1. low-density a-InGaZnO₄ model with ρ = 5.24 g·cm⁻³, H atom (neighbours In at 1.79 Å (which has 4 O), In at 2.14 Å (5 O); nearest O at 2.62 and 2.77 Å) at an O vacancy holding two H (charge +1; as two H on metals; the missing O was bonded to 2 In and 2 Zn; nearest metals In at 2.0 Å, In at 2.2 Å, Zn at 2.2 Å, Zn at 2.3 Å and Ga at 3.4 Å): LAK on r2SCAN geometries (remark: a learned potential made the glass; this form is never the stable one in HSE06) net s spin on the atom (in its PAW sphere) 0.000 electrons